DFT results

ωB97M-V/C-PCM//B3LYP-D4 predicts that aqueous Ge-H hydrolysis of the SiGe model cluster Ge(GeH3)2(SiH3)-H by H2O (direct pathway with no adduct intermediate, in pure water, 3 extra water molecules treated explicitly) (remark: this method missed its lab check) has a Gibbs energy of the reactant complex relative to the separated reactants (25 °C) of 34.9 kJ/mol, a Gibbs energy of the transition state relative to the separated reactants (Ge-O forms, Ge-H breaks and 4 H transfers, 25 °C) of 212.4 kJ/mol and a Gibbs energy of the product complex relative to the separated reactants (25 °C) of 35.9 kJ/mol. PBE0-D3(BJ)/SMD//B3LYP-D4 predicts that the Si(NH2)3-N(SiH3)2 + H2O reaction in aqueous solution (Si–N cleavage, silicon nitride cluster model) (extra explicit H2O: 3, medium: pure water, mechanism: associative) (remark: this method missed its lab check) has a Gibbs energy of the reactant complex relative to the separated reactants (25 °C) of 3.7 kJ/mol, a Gibbs energy of the first transition state relative to the separated reactants (Si-O forms, 25 °C) of 77.0 kJ/mol, a Gibbs energy of the first intermediate relative to the separated reactants (adduct, 25 °C) of -3.9 kJ/mol, a Gibbs energy of the second intermediate relative to the separated reactants (adduct, 25 °C) of 52.4 kJ/mol, a Gibbs energy of the third transition state relative to the separated reactants (Si-N breaks, 25 °C) of 62.9 kJ/mol and a Gibbs energy of the product complex relative to the separated reactants (25 °C) of -45.1 kJ/mol. LC-ωPBE-D3(BJ)/SMD//B3LYP-D4 predicts that HF attack on a Ge(OH)F2-OGe(OH)3 cluster representing GeO2 with Ge–O bond rupture in aqueous medium (associative pathway, 3 additional explicit waters, etchant concentration 1 mol/L) (remark: this method missed its lab check) has a Gibbs energy of the reactant complex relative to the separated reactants (25 °C) of 19.7 kJ/mol, a Gibbs energy of the first intermediate relative to the separated reactants (adduct, 25 °C) of -13.8 kJ/mol, a Gibbs energy of the second transition state relative to the separated reactants (Ge-O forms, 25 °C) of 15.8 kJ/mol, a Gibbs energy of the second intermediate relative to the separated reactants (adduct, 25 °C) of -12.5 kJ/mol, a Gibbs energy of the third intermediate relative to the separated reactants (adduct, 25 °C) of -4.9 kJ/mol and a Gibbs energy of the fourth intermediate relative to the separated reactants (adduct, 25 °C) of 2.7 kJ/mol. ωB97M-V/SMD//B3LYP-D4 gives H2SO4 attack on an Al(OH)2(H2O)-NHAl(OH)2(H2O) cluster representing AlN with Al–N bond rupture in aqueous medium (3 additional explicit water molecules, 1 M preassociated etchant, incoming ligand binds to the metal first) (remark: this method missed its lab check; includes the metal's uptake of water; the metal may hold too few waters; forms with a further bridge, which can be much lower, were left out) a Gibbs energy of the reactant complex relative to the separated reactants (25 °C) of -34.7 kJ/mol, a Gibbs energy of the first transition state relative to the separated reactants (Al-O forms and H transfer, 25 °C) of -26.6 kJ/mol, a Gibbs energy of the intermediate relative to the separated reactants (with the bond whole and a new group other than water on the metal, 25 °C) of -98.2 kJ/mol, a Gibbs energy of the second transition state relative to the separated reactants (Al-N breaks, 25 °C) of -7.6 kJ/mol and a Gibbs energy of the product complex relative to the separated reactants (25 °C) of -92.3 kJ/mol. r2SCAN-D4/SMD//B3LYP-D4 predicts that the aqueous cleavage of the Si-O bond of Si(OH)2-O in the ring Si(OH)2O(SiH2O) (a cluster model of strained SiO2) by HF with H3O⁺ (associative route in 1 M pre-associated etchant with 3 extra explicit solvent waters) (remark: this method missed its lab check) has a Gibbs energy of the reactant complex relative to the separated reactants (25 °C) of 26.7 kJ/mol, a Gibbs energy of the first transition state relative to the separated reactants (Si-F forms and 2 H transfers, 25 °C) of 32.4 kJ/mol, a Gibbs energy of the intermediate relative to the separated reactants (adduct, 25 °C) of -16.4 kJ/mol and a Gibbs energy of the product complex relative to the separated reactants (25 °C) of -97.8 kJ/mol. PBE0-D3(BJ)/SMD//B3LYP-D4 predicts that the aqueous cleavage of the Ga-P bond of Ga(OH)2(H2O)-PH2 (a cluster model of GaP) by acid hydrolysis with H3O⁺ (6 further explicit waters, etchant at 1 mol/L, hydrolysis) (remark: this method missed its lab check; includes the metal's uptake of water; the metal may hold too few waters) has a Gibbs energy of the reactant complex relative to the separated reactants (25 °C) of -38.6 kJ/mol, a Gibbs energy of the first transition state relative to the separated reactants (2 H transfers, 25 °C) of 21.2 kJ/mol, a Gibbs energy of the intermediate relative to the separated reactants (with the bond whole and no new group other than water on the metal, 25 °C) of -11.5 kJ/mol and a Gibbs energy of the product complex relative to the separated reactants (25 °C) of -27.3 kJ/mol. PBE0-D3(BJ)/SMD//B3LYP-D4 predicts that Si–N hydrolysis (cluster: Si(NH2)3-NHSi(CH3)3, model for: SiCN, reagent and solvent: water) (extra explicit H2O: 3, medium: pure water, mechanism: associative) (remark: this method missed its lab check) has a Gibbs energy of the reactant complex relative to the separated reactants (25 °C) of -0.7 kJ/mol, a Gibbs energy of the first transition state relative to the separated reactants (Si-O forms, 25 °C) of 72.2 kJ/mol, a Gibbs energy of the first intermediate relative to the separated reactants (adduct, 25 °C) of -6.6 kJ/mol, a Gibbs energy of the second transition state relative to the separated reactants (H transfer, 25 °C) of 18.4 kJ/mol, a Gibbs energy of the second intermediate relative to the separated reactants (adduct, 25 °C) of 17.2 kJ/mol and a Gibbs energy of the third transition state relative to the separated reactants (H transfer, 25 °C) of 14.9 kJ/mol. r2SCAN-D4/SMD//B3LYP-D4 predicts that the aqueous cleavage of the Si-O bond of SiH2(OSiH3)-OSiH3 (a cluster model of hydrogen silsesquioxane) by water (helped by H3PO4) (associative pathway, 3 additional explicit waters, etchant concentration 1 mol/L) (remark: this method missed its lab check) has a Gibbs energy of the reactant complex relative to the separated reactants (25 °C) of 32.9 kJ/mol, a Gibbs energy of the first transition state relative to the separated reactants (Si-O forms and 3 H transfers, 25 °C) of 66.4 kJ/mol, a Gibbs energy of the intermediate relative to the separated reactants (adduct, 25 °C) of 61.7 kJ/mol and a Gibbs energy of the product complex relative to the separated reactants (25 °C) of 31.3 kJ/mol. PBE0-D3(BJ)/SMD//B3LYP-D4 predicts that the aqueous cleavage of the Si-N bond of Si(NHSiH3)2(NH2)-NHSiH3 (a cluster model of silicon nitride) by acid hydrolysis with H3O⁺ (3 further explicit waters, etchant at 1 mol/L, associative path) (remark: this method missed its lab check) has a Gibbs energy of the reactant complex relative to the separated reactants (25 °C) of -20.1 kJ/mol, a Gibbs energy of the first intermediate relative to the separated reactants (adduct, 25 °C) of 0.1 kJ/mol, a Gibbs energy of the second intermediate relative to the separated reactants (adduct, 25 °C) of 12.6 kJ/mol, a Gibbs energy of the third transition state relative to the separated reactants (H transfer, 25 °C) of 8.9 kJ/mol, a Gibbs energy of the third intermediate relative to the separated reactants (adduct, 25 °C) of -22.8 kJ/mol and a Gibbs energy of the fourth transition state relative to the separated reactants (Si-N breaks, 25 °C) of -13.6 kJ/mol. ωB97M-V/C-PCM//B3LYP-D4 predicts that the aqueous oxidation of the Si-C bond of Si(OSiH3)3-CH3 (a cluster model of a low-k organosilicate) by peracetic acid (microsolvated by 3 additional H2O, c(etchant) = 1 mol/L, oxidation in multiple steps) (remark: this method missed its lab check) has a Gibbs energy of the reactant complex relative to the separated reactants (25 °C) of 33.0 kJ/mol, a Gibbs energy of the intermediate relative to the separated reactants (adduct, 25 °C) of 98.4 kJ/mol and a Gibbs energy of the product complex relative to the separated reactants (25 °C) of -304.9 kJ/mol. DLPNO-CCSD(T)/CBS//B3LYP-D4 plus ωB97M-V/SMD solvation gives the aqueous oxidation of the Si-Si bond of SiH3-SiH3 (a cluster model of silicon) by H2O2 with H3O⁺ (3 additional explicit water molecules, 1 M preassociated etchant, single-step oxidation) (remark: this method missed its lab check) a Gibbs energy of the reactant complex relative to the separated reactants (25 °C) of 28.1 kJ/mol, a Gibbs energy of the transition state relative to the separated reactants (2 Si-O bonds form, Si-Si breaks, O-O breaks and 3 H transfers, 25 °C) of 126.4 kJ/mol and a Gibbs energy of the product complex relative to the separated reactants (25 °C) of -496.6 kJ/mol. ωB97M-V/C-PCM//B3LYP-D4 gives HF attack on a Si(OH)3-OSi(OH)F2 cluster representing SiO2 with Si–O bond rupture in aqueous medium (associative pathway, 3 additional explicit waters, etchant concentration 1 mol/L) (remark: this method missed its lab check) a Gibbs energy of the reactant complex relative to the separated reactants (25 °C) of 12.8 kJ/mol, a Gibbs energy of the first transition state relative to the separated reactants (Si-F forms and 2 H transfers, 25 °C) of 45.8 kJ/mol, a Gibbs energy of the intermediate relative to the separated reactants (adduct, 25 °C) of 30.3 kJ/mol, a Gibbs energy of the second transition state relative to the separated reactants (Si-O breaks and H transfer, 25 °C) of 33.3 kJ/mol and a Gibbs energy of the product complex relative to the separated reactants (25 °C) of 2.6 kJ/mol.